Calculated properties

Mg2Au8Sn in Immm
functional: r2SCAN
states at the Fermi level per eV per atom of its element (Au 5d): 0.068
states at the Fermi level per eV per atom of its element (Sn 5s): 0.14
states at the Fermi level per eV per atom of its element (Sn 5p): 0.42

Y2Pt4Zn3 in Cmce
functional: r2SCAN
states at the Fermi level per eV per atom of its element (Y 4d): 0.46
states at the Fermi level per eV per atom of its element (Pt 5d): 0.16
states at the Fermi level per eV per atom of its element (Zn 3d): 0.012

EuYbSi<sub>4</sub>N<sub>7</sub> in P6<sub>3</sub>mc
functional: r2SCAN
states at the Fermi level per eV per atom of its element (Eu 5d): 0.033
states at the Fermi level per eV per atom of its element (Eu 4f): 4.13
states at the Fermi level per eV per atom of its element (Yb 5d): 0.011
states at the Fermi level per eV per atom of its element (Yb 4f): 3.82
states at the Fermi level per eV per atom of its element (Si 3p): 0.007
states at the Fermi level per eV per atom of its element (N 2p): 0.049

CaIr2P in I41/amd
functional: r2SCAN
states at the Fermi level per eV per atom of its element (Ca 3d): 0.089
states at the Fermi level per eV per atom of its element (Ir 5d): 0.21
states at the Fermi level per eV per atom of its element (P 3p): 0.13

ordered Ba<sub>0.5</sub>Sr<sub>0.5</sub>In<sub>2</sub> in P-6m2
functional: r2SCAN
states at the Fermi level per eV per atom of its element (Ba 5d): 0.068
states at the Fermi level per eV per atom of its element (Sr 4d): 0.067
states at the Fermi level per eV per atom of its element (In 5s): 0.014
states at the Fermi level per eV per atom of its element (In 5p): 0.044

Sr<sub>4</sub>MgRu<sub>3</sub>O<sub>12</sub> in Im-3m
functional: r2SCAN
states at the Fermi level per eV per atom of its element (Sr 4d): 0.008
states at the Fermi level per eV per atom of its element (Ru 4d): 0.32
states at the Fermi level per eV per atom of its element (O 2p): 0.042

Sc<sub>11</sub>Zn<sub>4</sub>Al<sub>9</sub> in Cmmm
functional: r2SCAN
states at the Fermi level per eV per atom of its element (Sc 3d): 0.80
states at the Fermi level per eV per atom of its element (Zn 3d): 0.018
states at the Fermi level per eV per atom of its element (Al 3p): 0.17

La<sub>2</sub>Rh<sub>3</sub>PdIn<sub>2</sub> in P3m1
functional: r2SCAN
states at the Fermi level per eV per atom of its element (La 5d): 0.68
states at the Fermi level per eV per atom of its element (La 4f): 0.044
states at the Fermi level per eV per atom of its element (Rh 4d): 0.42
states at the Fermi level per eV per atom of its element (Pd 4d): 0.13
states at the Fermi level per eV per atom of its element (In 5s): 0.052
states at the Fermi level per eV per atom of its element (In 5p): 0.44

Zr<sub>2</sub>Ni<sub>2</sub>Cu<sub>2</sub>GaAl in P-4m2
functional: r2SCAN
states at the Fermi level per eV per atom of its element (Zr 4d): 0.59
states at the Fermi level per eV per atom of its element (Ni 3d): 0.41
states at the Fermi level per eV per atom of its element (Cu 3d): 0.14
states at the Fermi level per eV per atom of its element (Ga 4s): 0.010
states at the Fermi level per eV per atom of its element (Ga 4p): 0.22
states at the Fermi level per eV per atom of its element (Al 3p): 0.25

MgAg<sub>4</sub>Al in Amm2
functional: r2SCAN
states at the Fermi level per eV per atom of its element (Ag 4d): 0.045
states at the Fermi level per eV per atom of its element (Al 3p): 0.59

Cu in R-3m
functional: r2SCAN
states at the Fermi level per eV per atom of its element (Cu 3d): 0.097

BaCr<sub>2</sub>S<sub>3</sub> in Cmcm
functional: r2SCAN
states at the Fermi level per eV per atom of its element (Ba 5d): 0.030
states at the Fermi level per eV per atom of its element (Cr 3d): 0.43
states at the Fermi level per eV per atom of its element (S 3p): 0.11